Computed values

Q: What does PW6B95-D3(BJ)//ωB97X-D3(BJ) give for the gas-phase protolysis Hf(CH3O)Cl3 + CH3OH → Hf(CH3O)2Cl2 + HCl (remark: the same calculation in ωB97M-V missed its lab check on transition metals' reaction enthalpies)?
A: The enthalpy change from reactants to products at 298 K is 11.0 kJ mol⁻¹.